Simulation summary

With PBE+D3(BJ), we obtain for Mg4SO3 in Pm-3m (remark: doubtful: the cell and its end members may not have kept one structure) an alloy formation enthalpy from the Fm$\bar{3}$m parent compounds MgO and MgS of 327.9 meV per atom. Calculations on Mg2SO in P4/mmm with DFT (PBE) (remark: doubtful: it includes the strain energy of another functional's geometry) yield an alloy formation enthalpy from the Fm$\bar{3}$m parent compounds MgO and MgS of 355.0 meV per atom.